We ran DFT-HSE06 on BaBi2O6 (P-31m) and found that its energy of formation is -1.3 eV per atom. We ran DFT-r2SCAN on Cu3Ti4TaO12 (P63/mcm) and found that its energy of formation is -2.6 eV per atom. When Ge3SbAs2 (C2/m, monoclinic) is calculated with r2SCAN+rVV10, the energy of formation is 0.0 eV per atom. We ran DFT-r2SCAN on In16Ag4Ba4H (Pmm2, orthorhombic) (non-spin-polarized) and found that its energy of formation is -0.3 eV per atom. When AlCu9 (Pbcm, orthorhombic) is calculated with DFT-r2SCAN, the energy of formation is 0.0 eV per atom. We ran DFT-r2SCAN on AlZn5Ti2 (I4/mmm, tetragonal) and found that its energy of formation is -0.3 eV per atom. When Zr (R-3m, rhombohedral) is calculated with DFT-r2SCAN, the energy of formation is 0.0 eV per atom. We ran r2SCAN+rVV10 on SnRa3Si3Se (Pnma, orthorhombic) and found that its energy of formation is -0.8 eV per atom. We ran DFT-r2SCAN on MgBaSi4O10 (P4/ncc, tetragonal) and found that its energy of formation is -3.1 eV per atom. When CoBaN (Pnma, orthorhombic) is calculated with DFT-r2SCAN, the energy of formation is -0.5 eV per atom. We ran r2SCAN+rVV10 on InGeAsO6 (P4_2nm, tetragonal) and found that its energy of formation is -1.6 eV per atom. When Mo6Ti10N15 (P4/mmm, tetragonal) is calculated with DFT-r2SCAN, the energy of formation is -1.4 eV per atom. When Hf5NaGe5Sb5 (P4/nmm, tetragonal) is calculated with r2SCAN+rVV10, the energy of formation is -0.5 eV per atom. When BiCa2I (I4_1/amd, tetragonal) is calculated with r2SCAN+rVV10, the energy of formation is -1.4 eV per atom. We ran DFT-r2SCAN on PbBi6O20P4 (P-1, triclinic) and found that its energy of formation is -1.9 eV per atom. We ran DFT-r2SCAN on OsV2B2 (Pmmn, orthorhombic) and found that its energy of formation is -0.7 eV per atom.